Calculated properties

Pd2Zn [I4/mmm] / phonons alone in PBEsol, at 300 K / electron mean free path λ (300 K): 37.1 nm
PtHg4 [Im-3m] / phonons alone in PBEsol, at 300 K / electron mean free path λ (300 K): 16.1 nm
KIrAs [P4/nmm] / phonons alone in PBEsol, at 300 K / electron mean free path λ (300 K): 5.3 nm
HfTiOs2 [Fm-3m] / phonons alone in PBEsol, at 300 K / electron mean free path λ (300 K): 76.2 nm
Ti2Ge2SbTe [P4mm] / phonons alone in PBEsol, at 300 K / electron mean free path λ (300 K): 9.9 nm
Ni2CuBe2Si [P-3m1] / phonons alone in PBEsol, at 300 K / electron mean free path λ (300 K): 10.5 nm
Th2SbP [R-3m] / phonons alone in PBEsol, at 300 K / electron mean free path λ (300 K): 10.7 nm
Cu3In2Al [P6/mmm] / phonons alone in PBEsol, at 300 K / electron mean free path λ (300 K): 14.2 nm
LiRuAs [P4/nmm] / phonons alone in PBEsol, at 300 K / electron mean free path λ (300 K): 10.2 nm
ScCo2B2 [I4/mmm] / phonons alone in PBEsol, at 300 K / electron mean free path λ (300 K): 10.8 nm
CaCoRuAs2 [I-4m2] / phonons alone in PBEsol, at 300 K / electron mean free path λ (300 K): 3.5 nm
NaLiHg2 [Cmcm] / phonons alone in PBEsol, at 300 K / electron mean free path λ (300 K): 6.5 nm
PdPtBi2 [P-3m1] / phonons alone in PBEsol, at 300 K / electron mean free path λ (300 K): 9.0 nm
Zr2CS [R-3m] / phonons alone in PBEsol, at 300 K / electron mean free path λ (300 K): 7.6 nm
RuGaAl [P4/mmm] / phonons alone in PBEsol, at 300 K / electron mean free path λ (300 K): 16.0 nm
LuAg2 [I4/mmm] / phonons alone in PBEsol, at 300 K / electron mean free path λ (300 K): 22.8 nm
CsAu2Ga [R-3m] / phonons alone in PBEsol, at 300 K / electron mean free path λ (300 K): 3.5 nm
Ni2SbTe [P-6m2] / phonons alone in PBEsol, at 300 K / electron mean free path λ (300 K): 8.0 nm
LiPt2 [Fd-3m] / phonons alone in PBEsol, at 300 K / electron mean free path λ (300 K): 9.0 nm
CaMgPd2 [P4/mmm] / phonons alone in PBEsol, at 300 K / electron mean free path λ (300 K): 20.8 nm
AcSnGe [Cmcm] / phonons alone in PBEsol, at 300 K / electron mean free path λ (300 K): 3.9 nm
HfNbMo4 [P4/mmm] / phonons alone in PBEsol, at 300 K / electron mean free path λ (300 K): 16.1 nm
NaMg3N [P6_3/mmc] / phonons alone in PBEsol, at 300 K / electron mean free path λ (300 K): 6.7 nm
CsCu4P2 [Cmmm] / phonons alone in PBEsol, at 300 K / electron mean free path λ (300 K): 7.6 nm